Computed values

compound	symmetry	case	theory	result
Pt3NiGeSi3	Pm	+2% uniaxial strain along [100], other dimensions held	PBE	density of states within about 0.2 eV of the Fermi level 0.281 states/eV per atom
TaBiBa2O6	Pmm2, #25	[001] axis strained by +3%, remaining dimensions unchanged	PBE	hole mass (harmonic mean over directions) 1.144 m_e; energy relative to the unstrained cell 3.373 meV/atom; uniaxial stress, positive in tension 1.949 GPa